Calculated properties

Experimentally, CMnO3 (R-3c) has an ordered moment of 5 μB (calcite, for Mn). According to mBJ, rhodochrosite (CMnO3) (#167) has a largest spin moment on one atom of 4.583 μB.
At the revPBE+D3(BJ) level, the (100) surface of Ga2AsCl (Pmn21) (7.9 Å film) (remark: doubtful: it includes the strain energy of another functional's geometry) shows a surface energy of 0.4 J/m².
According to r2SCAN+rVV10, rhombohedral BiGeSbSe4 (#160) has a computed widest gap near the Fermi level of 0.340 eV and a computed gap between filled and empty levels of 0.340 eV.
According to DFT-PBE, rhombohedral AlFeLa2O6 (#148) (remark: not the ground state) has an elastic constant C11 of 253.2 GPa, an elastic constant C12 of 163.8 GPa, an elastic constant C13 of 94.83 GPa, an elastic constant C33 of 298.4 GPa, an elastic constant C44 of 31.33 GPa and a largest spin moment on one atom of 3.785 μB.